Computed values

Within TASK, an O vacancy near the interface of monoclinic HfO2(001) on amorphous SiO2 (3.5 Å into the amorphous SiO2 from interface 2, at a site bonded to 2 Si) (remark: one site in one model; shallow levels aren't counted; includes a wider rearrangement of the stack) is found to have a favored charge state at E_F = E_V of monoclinic HfO2 of 2 e and a stable q for E_F = CBM of monoclinic HfO2 of 0.00 e.